Calculated properties

GdMg2Sn in P4/mmm by DFT (r2SCAN) => density 5.55 g/cm³, energy above competing phases 41 meV/atom, cohesive energy 3.12 eV/atom, states at Fermi level 0.37 per eV per atom
orthorhombic La2NBr2F in Ibam by hybrid DFT (HSE06) => volume 22.4 Å³ per atom
cubic NbIn31Sb32 in P-43m by r2SCAN+rVV10 => volume 34.6 Å³ per atom
Ta4MoFe in P4/mmm by DFT (r2SCAN) => formation energy -0.10 eV per atom
hexagonal Zr2CTe in P63/mmc by DFT (r2SCAN) => surface energy of the lowest termination of the easiest face 0.92 J/m², work function of the lowest termination of the easiest face 5.15 eV
orthorhombic K2SnTe3(110) surface in Cmce by DFT (r2SCAN) => surface energy 0.19 J/m²
trigonal MgZn4Te5 in P3m1, beryllium interstitial defect (Be_i) by r2SCAN+rVV10 (remark: with the framework broken) => binding energy of one added Be atom -2.39 eV
rhombohedral V2Mo2O11 in R-3m by r2SCAN+U => bulk modulus 58 GPa
cubic Pr3SnN in Pm-3m by DFT (r2SCAN) (remark: 4f moments left out) => magnetic moment 0.00 μB per atom
tetragonal Li2GaBS4 in I-4 by DFT (r2SCAN) => binding energy of a hydrogen-like donor 126.8 meV, orbital radius of a hydrogen-like donor 7.6 Å, static permittivity that screens a point charge 7.5
trigonal NbMoBe4 in P-3m1 by DFT (r2SCAN) => formation energy -0.28 eV per atom
SmMn6Sn6 in P6/mmm, (21-30) surface by RPBE => surface energy 0.98 J/m²